Simulation summary

| crystal | symmetry | theory | result |
|---|---|---|---|
| KTiBr3 | P1 | r²SCAN+U+rVV10 | mean Bader charge (K) 0.87 e; mean Bader charge (Ti) 1.44 e; mean Bader charge (Br) -0.77 e |
| HfV2F8 | C2/m | r²SCAN+U | mean Bader charge (Hf) 2.92 e; mean Bader charge (V) 1.65 e; mean Bader charge (F) -0.78 e |